Formula; Symmetry; System; Functional; Remark; Electron effective mass [m_e]
LuPb2TaO6; No. 146; -; LDA; -; 1.05
ZrSi4C5; No. 160; -; PBE; -; 0.34
SnPt2S6; No. 162; -; GLLB-SC; -; 0.77
LiBiO3 (lithium bismuthate); No. 167; -; LDA; -; 0.56
SnZrTi2O8; No. 25; -; RPBE; -; 0.97
InGa3Se2S2; No. 156; at 3 GPa; PBE+D3(BJ); doubtful; 0.14
MgZnO2; No. 115; -0.8% biaxial strain in the (110) plane; PBE+D3(BJ); -; 0.27
cubic Rb2AgSbCl6; -; -1.2% biaxial strain in the (111) plane; r²SCAN+D3(BJ); -; 0.36
HfZrO4 (HZO); No. 115; -0.8% uniaxial strain along [110]; WC; -; 0.87
LaTaO4 (lanthanum tantalate); No. 36; -3.6% biaxial strain in the (001) plane, other dimensions held; PBE; doubtful; 1.70
PbFCl-type zirconium oxysulfide; -; -3.6% biaxial strain in the (110) plane; PBEsol; -; 0.38
Mg4HfSnSi2N8; No. 1; -; PBE; -; 0.34